{"compound": "orthorhombic InGaAl₃Sb₅", "space_group": "Imm2, no. 44", "method": "GGA-PBEsol", "effective mass of electrons [m₀]": 0.06}